- Li2Mn2Si2O7 (1 0 0) in Ama2, No. 40: r2SCAN+U E_surf 0.87 J/m2
- Y8Sc7MoO24 (0 1 0) in P-1, No. 2: r²SCAN (remark: may be polar) E_surf 1.65 J/m2
- CaLaGe3 in Cmcm, (111) surface: r²SCAN E_surf 0.57 J/m2
- Ba2Fe2OS2F2 (1 0 5) in I4/mmm, No. 139: r²SCAN (remark: may be polar) E_surf 0.71 J/m2
- ZnGaAlS4 (1 0 0) in I-4, No. 82: r²SCAN E_surf 0.69 J/m2
- LaPt3 (2 1 0) in Pm-3m, No. 221: r²SCAN E_surf 1.18 J/m2
- Ba2SnTe3 (1 1 1) in Pnma, No. 62: r2SCAN+rVV10 (remark: perhaps lowered by a distortion) E_surf 0.39 J/m2
- V6GeSi (1 1 1) in Pm-3, No. 200: PBEsol E_surf 2.69 J/m2
- LiMgPtSb (1 1 1) in F-43m, No. 216: r2SCAN+rVV10 E_surf 0.76 J/m2
- MgBeSe2 (2 1 0) in Pna21, No. 33: r²SCAN E_surf 0.45 J/m2
- Ti3Ru2 in P4/mmm, (001) surface: r²SCAN E_surf 1.97 J/m2
- CaAg2Te2 (0 0 1) in Pnma, No. 62: r2SCAN+rVV10 E_surf 0.53 J/m2